According to r²SCAN, Mg3Rh2Ga (Fd-3m) has a wavelength of the dip in R(λ) of 530 nm and a reflectance at the dip minimum of 53 %.